First-principles data

An O atom (bonded to 2 H, and to Zn of the surface; donating an H bond to O) of intact adsorbed H2O on clean amorphous InGaZnO4 (coverage 0.86 per nm²) was studied in r2SCAN ΔSCF on r2SCAN+rVV10 geometries (remark: not checked against measurements; one small patch, and a learned potential made the glass; at best metastable, as a reacted form is lower), where its O 1s core-level shift with respect to O bound to 2 H atoms in gaseous H2O equals -0.30 eV, its initial-state term of ΔEB(O 1s) relative to O attached to 2 H in H2O gas equals 2.14 eV and its final-state term of ΔBE(O 1s) vs. gas-phase H2O (reference O bonded to 2 H) equals -2.44 eV.